Q: What does DFT-r2SCAN give for the (133) surface of Zr6CuAu2 (Fmmm)?
A: The γ_surf is 1.6 J/m2.

Q: What does DFT-r2SCAN give for CaLaBiO2F4 (102) (I4mm, No. 107)?
A: The γ_surf is 0.6 J/m2.

Task: estimate the r2SCAN+rVV10 result for Pr3RhTe4 (12-31) (P3_2, No. 145).
Answer: γ_surf 0.8 J/m2

Task: estimate the DFT-r2SCAN result for Li24CuZn7P4 (10-10) (P3m1, No. 156) (remark: perhaps lowered by a distortion).
Answer: γ_surf 0.7 J/m2